First-principles data

compound; case; method; remark; result
amorphous InGaZnO₄ (a-InGaZnO₄); "O atom (bonded to 2 In and 2 Zn; 2.89 Å from the defect) at interstitial H (charge -1; as H on metal; nearest metals Zn at 1.8 Å, In at 1.8 Å, In at 2.6 Å, In at 3.2 Å and Ga at 3.3 Å)"; HSE06 on r2SCAN geometries; "such values missed their lab check; a learned potential made the glass; usually not the lowest form at this charge; includes a lasting rearrangement of the glass; the sign means little, as η is near 1"; ¹⁷O QCC (C_Q) 3.72 MHz
F atom adsorbed on the Mo(321) surface; -; detailed balance with unit sticking on rev-vdW-DF2; this method missed its lab check on binding energies; "log10 of the thermal desorption rate constant k_des in s⁻¹ at 200 °C -46.7; log10 of the thermal desorption rate constant k_des in s⁻¹ at 300 °C -36.0; log10 of the thermal desorption rate constant k_des in s⁻¹ at 400 °C -28.5"